First-principles data

Crystal  Space group  Functional  Result
Cd4SSeTe2  P-42m  Stillinger-Weber (force field)  elastic constant C44 30.50 GPa; Poisson's ratio (Hill average) 0.276; longitudinal speed of sound in a polycrystal 3.812 km/s; transverse speed of sound in a polycrystal 2.120 km/s; elastic Debye temperature 226.4 K
CoAg  P-6m2  PBEsol  density of states within about 0.2 eV of the Fermi level 1.171 states/eV per atom; mean Fermi velocity 3.013 10⁵ m/s; spin polarisation near the Fermi level -73.90 %; largest spin moment on one atom 1.806 μB
In2NCl  R3m  r2SCAN+D3(BJ)  computed band gap 0.69 eV
MgBaLi2AsPO8  P3  PBEsol  lattice constant a 5.118 Å; lattice constant c 7.150 Å; density 4.191 g/cm³; mean distance to the nearest neighbour 1.796 Å